Simulation summary

Calculations on CaNb<sub>4</sub>Pd<sub>2</sub> in P6<sub>3</sub>/mmc, #194 with r²SCAN yield an enthalpy of formation of -0.11 eV per atom.

With r²SCAN+rVV10, we obtain for LaBiPdS<sub>5</sub> in Pmc2<sub>1</sub>, #26 a calculated VBM–CBM gap of 0.09 eV.